According to r2SCAN+D3(BJ), Bi(Se) (next to 3 Mo) in MoNbS3Se (space group Cm) (1 in 6) has a unit-cell parameter a of 12.59 Å, a unit-cell parameter b of 3.299 Å, a length of lattice vector c of 11.32 Å, a mean dopant–neighbour distance over the 3 closest atoms of 2.899 Å and a change in average atomic volume of 1.150 %.